{"formula": "CaCuF6", "sg": "C2/m", "xc": "r2SCAN meta-GGA", "net magnetization [μ_B/atom]": 0.00}
{"formula": "AgAu5Si", "sg": "P4/mmm", "xc": "r2SCAN meta-GGA", "absorption cross section per unit volume of a small sphere in water from 400 to 700 nm [μm²/μm³]": 24, "absorption cross section per unit volume of a small sphere in water from 700 to 1350 nm [μm²/μm³]": 2.9}
{"formula": "V4O5(PO4)2", "sg": "P1", "xc": "HSE06 hybrid DFT", "calculated smallest direct band-gap energy E_g,dir [eV]": 2.72}
{"formula": "Mg3PdAg2", "sg": "P-3m1", "xc": "r2SCAN meta-GGA", "incompressibility [GPa]": 80}
{"formula": "Fe3Pt", "sg": "R-3m", "xc": "r2SCAN meta-GGA", "real part of the dielectric function at 633 nm": -4.0, "Im(ε) at 633 nm": 19}
{"formula": "MnSi4P4", "sg": "P1", "xc": "r2SCAN meta-GGA", "incompressibility [GPa]": 112}
{"formula": "TlMnVS3", "sg": "Cmcm", "xc": "r2SCAN meta-GGA", "ΔE_hull [meV/atom]": 69, "cohesive energy [eV per atom]": 4.08, "mass density [g/cm³]": 5.33, "formation energy with SOC [eV per atom]": -0.915}
{"formula": "Mg3Ni7As4", "sg": "C2/m", "xc": "r2SCAN meta-GGA", "incompressibility [GPa]": 131}